DFT results

With r2SCAN, under hydrostatic pressure, we obtain for Hf₂ZrO₆ (P3̄m1, trigonal) a bulk modulus under hydrostatic pressure of 266 GPa.
Calculations on NbVF₆ (R3̄, rhombohedral) with r2SCAN+U+rVV10 yield a ΔHf of -3.16 eV/atom.